Calculated properties

With DFT (PBEsol), we obtain for tetragonal YAu2Si2 in No. 139 (applied [110]–[001] shear of +2.25%) a lowest zone-center optical phonon frequency (negative if imaginary) of 52.41 cm^-1. With DFT (PBEsol), we obtain for orthorhombic copper germanide (uniaxial strain ∥ [001]: -1%) a lowest zone-center optical phonon frequency (negative if imaginary) of 108.6 cm^-1. With hybrid DFT (HSE06), we obtain for SrTlB2O6 in R-3 a lowest zone-center optical phonon frequency (negative if imaginary) of 104.1 cm^-1. Calculations on WCu4 in R-3m with DFT (r2SCAN) yield a lowest zone-center optical phonon frequency (negative if imaginary) of 62.13 cm^-1. Calculations on monoclinic AlGaNb2O8 in No. 8 with DFT (PBEsol) yield a lowest zone-center optical phonon frequency (negative if imaginary) of 112.6 cm^-1, a one-third of the trace of the high-frequency dielectric tensor of 4.380 and an orientationally averaged refractive index in the long-wavelength limit of 2.093. With hybrid DFT (HSE06), we obtain for hexagonal Zr2S in No. 194 a lowest zone-center optical phonon frequency (negative if imaginary) of 89.55 cm^-1. Calculations on tetragonal SrMgGa3 in No. 119 with SevenNet-0 (machine-learned potential) yield a lowest zone-center optical phonon frequency (negative if imaginary) of 54.99 cm^-1. Calculations on trigonal Hf2TiS3Se3 in No. 156 with r²SCAN+rVV10 yield a lowest zone-center optical phonon frequency (negative if imaginary) of 18.99 cm^-1. With DFT (r2SCAN), we obtain for orthorhombic GaAlAs2 in No. 25 (fixed GaAlP2 cell) a lowest zone-center optical phonon frequency (negative if imaginary) of 59.65 cm^-1, a one-third of the trace of the high-frequency dielectric tensor of 9.022 and an orientationally averaged refractive index in the long-wavelength limit of 3.004. Calculations on tetragonal VCo3Al2 in No. 123 (uniaxial strain ∥ [001]: -1.2%) with PET-OMat-S (machine-learned potential) yield a lowest zone-center optical phonon frequency (negative if imaginary) of 151.1 cm^-1. With DFT (r2SCAN), we obtain for monoclinic Rb2ZrClI3Br2 in No. 8 (+3% [001] uniaxial strain, lateral dimensions fixed) a lowest zone-center optical phonon frequency (negative if imaginary) of 14.64 cm^-1, a one-third of the trace of the high-frequency dielectric tensor of 3.355 and an orientationally averaged refractive index in the long-wavelength limit of 1.832. Calculations on Li4AuBr5 in R3m with DFT (r2SCAN) yield a lowest zone-center optical phonon frequency (negative if imaginary) of -34.19 cm^-1, a one-third of the trace of the high-frequency dielectric tensor of 3.168 and an orientationally averaged refractive index in the long-wavelength limit of 1.780. With BEEF-vdW, we obtain for gamma-CuTi-type TiAg (uniaxial strain ∥ [110]: +0.8%) a lowest zone-center optical phonon frequency (negative if imaginary) of 85.22 cm^-1. Calculations on rhombohedral CsRb2BiF6 in No. 146 with hybrid DFT (HSE06) yield a lowest zone-center optical phonon frequency (negative if imaginary) of 56.97 cm^-1. Calculations on tetragonal AgIn2AsSe2 in No. 119 with DFT (r2SCAN) yield a lowest zone-center optical phonon frequency (negative if imaginary) of 30.58 cm^-1. With AM05, we obtain for rhombohedral NaLuTe2 in No. 166 a lowest zone-center optical phonon frequency (negative if imaginary) of 98.40 cm^-1. With DFT (r2SCAN), we obtain for Hf2B3C in Imm2 a lowest zone-center optical phonon frequency (negative if imaginary) of 114.8 cm^-1. With PBEsol+D3, we obtain for Na2SrSnCl6 in R3 (remark: doubtful: it relaxed to a cell whose proportions differ from the given one's by over 8%) a lowest zone-center optical phonon frequency (negative if imaginary) of 59.07 cm^-1. With PET-OMat-S (machine-learned potential), we obtain for orthorhombic Sc2NiP in No. 38 a lowest zone-center optical phonon frequency (negative if imaginary) of 158.0 cm^-1. Calculations on SiGe in P63mc with DFT (PBEsol) yield a lowest zone-center optical phonon frequency (negative if imaginary) of 40.57 cm^-1. Calculations on hcp Fe in P63/mmc (-0.75% biaxial strain in the (11-20) plane) with DFT (PBEsol) yield a lowest zone-center optical phonon frequency (negative if imaginary) of 248.7 cm^-1. Calculations on tetragonal In3Sn in No. 139 with DFT (PBEsol) yield a lowest zone-center optical phonon frequency (negative if imaginary) of 51.22 cm^-1. With DFT (r2SCAN), we obtain for wurtzite-stannite MgCu2SiS4 (under biaxial strain of -2.4% in the (010) plane) a lowest zone-center optical phonon frequency (negative if imaginary) of 57.61 cm^-1, a one-third of the trace of the high-frequency dielectric tensor of 6.083 and an orientationally averaged refractive index in the long-wavelength limit of 2.466. With hybrid DFT (HSE06), we obtain for MgZrCo4 in F-43m (remark: doubtful: the run may have ended in a false, metastable or unconverged electronic or spin state) a lowest zone-center optical phonon frequency (negative if imaginary) of -491.3 cm^-1. Calculations on tetragonal ZrTi2Al4 in No. 139 with DFT (PBEsol) yield a lowest zone-center optical phonon frequency (negative if imaginary) of 126.3 cm^-1, a phonon contribution to the basal-plane electrical resistivity at 300 K of 44.95 μΩ-cm, a c-axis electron-phonon resistivity at 300 K of 20.90 μΩ-cm, a λe-ph of 0.379 and an electronic mean free path ℓ at 300 K of 4.312 nm. With DFT (PBEsol), we obtain for NiAgIn4 in P4/mmm a lowest zone-center optical phonon frequency (negative if imaginary) of 73.82 cm^-1. With PET-MAD-S 1.6 (machine-learned potential), we obtain for hexagonal V4SiSnC2 in No. 187 (fixed V4GaSnC2 cell) a lowest zone-center optical phonon frequency (negative if imaginary) of 90.67 cm^-1. Calculations on rhombohedral lithium aluminum disulfide (LiAlS2) in No. 166 with PET-MAD-S 1.6 (machine-learned potential) yield a lowest zone-center optical phonon frequency (negative if imaginary) of -140.4 cm^-1. With DFT (PBEsol), we obtain for ZrIr5P in P4/mmm a lowest zone-center optical phonon frequency (negative if imaginary) of 106.4 cm^-1, a phonon contribution to the basal-plane electrical resistivity at 300 K of 11.62 μΩ-cm, a c-axis electron-phonon resistivity at 300 K of 14.23 μΩ-cm, a λe-ph of 0.270 and an electronic mean free path ℓ at 300 K of 10.68 nm. Calculations on BaRh2GaAs in I4mm (-0.5% biaxial strain in the (100) plane) with SevenNet-0 (machine-learned potential) yield a lowest zone-center optical phonon frequency (negative if imaginary) of 60.49 cm^-1. With DFT (LDA), we obtain for W2CrFe in Fm-3m a lowest zone-center optical phonon frequency (negative if imaginary) of 159.7 cm^-1. With DFT (PBEsol), we obtain for orthorhombic V2Zn5Fe in No. 21 (remark: doubtful: it relaxed to a cell whose proportions differ from the given one's by over 8%) a lowest zone-center optical phonon frequency (negative if imaginary) of 49.61 cm^-1.